First-principles data

tetragonal PuPt2Si2 (P4/nmm, tetragonal), +1% biaxial strain in the (001) plane by r²SCAN (remark: not the ground state) -> density of states within about 0.2 eV of the Fermi energy 0.668 states/eV per atom, spin polarization around the Fermi energy 37.74 %, maximum local spin moment 4.975 μB, strain energy per atom 1.868 meV per atom, mean biaxial stress (tension positive) 1.762 GPa
beta′-TaRu, +1% biaxial strain in the (100) plane, other dimensions held by r²SCAN -> density of states within about 0.2 eV of the Fermi energy 0.944 states/eV per atom, average Fermi velocity 4.999 10⁵ m/s, strain energy per atom 5.601 meV per atom, mean biaxial stress (tension positive) 5.820 GPa
NbSn2SSe5 (P3m1) by rev-vdW-DF2 -> density of states within about 0.2 eV of the Fermi energy 0.299 states/eV per atom
tetragonal Fe6PtPdAg2 (P4mm, tetragonal) by HSE -> density of states within about 0.2 eV of the Fermi energy 0.393 states/eV per atom, spin polarization around the Fermi energy -44.63 %, maximum local spin moment 3.448 μB
fcc Al by vdW-DF-cx -> density of states within about 0.2 eV of the Fermi energy 0.413 states/eV per atom, average Fermi velocity 14.33 10⁵ m/s, Voigt–Reuss–Hill shear modulus 31.60 GPa, VRH-averaged elastic modulus E 84.13 GPa, elastic constant C11 119.8 GPa, elastic constant C12 64.68 GPa [measured: shear modulus = 25 GPa, Young's modulus = 70 GPa (thin rod), C11 = 106.8 GPa (fcc, single crystal), C12 = 61 GPa (fcc, single crystal, 298 K)]
Sr2MgGa2As4 (C2/m) by r²SCAN -> density of states within about 0.2 eV of the Fermi energy 0.078 states/eV per atom
Re3Ir (Pm-3m), on the lattice of Mn3Ir by GGA-PBEsol -> density of states within about 0.2 eV of the Fermi energy 0.589 states/eV per atom, average Fermi velocity 7.061 10⁵ m/s, Voigt–Reuss–Hill shear modulus 433.4 GPa, VRH-averaged elastic modulus E 1142 GPa, elastic constant C11 1391 GPa, elastic constant C12 872.8 GPa
CoPd5 (R32), at 12 GPa by rSCAN -> density of states within about 0.2 eV of the Fermi energy 1.027 states/eV per atom, spin polarization around the Fermi energy -72.13 %, maximum local spin moment 2.358 μB